[r2SCAN on HSE06 geometries] HfO2 [Pca21], C on O's site next to Mg on Hf's site, charge +1, spin 1/2, on the O site with 3 Hf at a mean 2.10 Å, about C1 symmetry, nucleus: O with 4 Hf at 2.09 to 2.29 Å, 2.59 Å from the atom with the most spin (remark: the electron may be partly the host's own; in a test radical the isotropic part was over 25% off the all-electron value): ¹⁷O isotropic hyperfine coupling constant = -11.4 MHz, anisotropic ¹⁷O hyperfine coupling constant b (A∥ = a + 2b) = -3.54 MHz